Calculated properties

- Fe5Co6In (space group Immm), (001) plane strained biaxially by -1.6%: MACE-MPA-0 (machine-learned potential) strain energy 7.908 meV per atom, average in-plane stress (σ_xx + σ_yy)/2 (tensile > 0) -6.715 GPa